DFT results

Task: estimate the r2SCAN result for an As dangling bond (backed by one As, one Ga and one In) with added S near the interface of Al2O3 on As-terminated In0.5Ga0.5As(001) (0.9 Å into the In0.5Ga0.5As from interface 1, the upper As-terminated (001) face of In0.5Ga0.5As against Al2O3) (remark: one site in one model; one charge is only metastable; a lower structure may be missing; the passivant also bonds to other atoms; includes a wider rearrangement of the stack; the same calculation in HSE06 missed its lab check).
Answer: +1/0 CTL relative to the In<sub>0.5</sub>Ga<sub>0.5</sub>As VBM -0.19 eV, +1/-1 CTL relative to the In<sub>0.5</sub>Ga<sub>0.5</sub>As VBM -0.36 eV and 0/-1 CTL relative to the In<sub>0.5</sub>Ga<sub>0.5</sub>As VBM -0.54 eV

Task: estimate the TASK result for In_P near the pseudomorphic In<sub>0.5</sub>Ga<sub>0.5</sub>As/InP(001) heterointerface (InP side of interface 1, depth 5.2 Å, 4 In first neighbours) (remark: one site in one model; one charge is only metastable; not converged with the cell's size; the same calculation in HSE06 missed its lab check).
Answer: +2/+1 CTL relative to the In<sub>0.5</sub>Ga<sub>0.5</sub>As VBM -0.44 eV